Compound  Space group  Theory  V/N [Å³ per atom]
indium nitride In3N  Pm-3m, cubic  HSE  26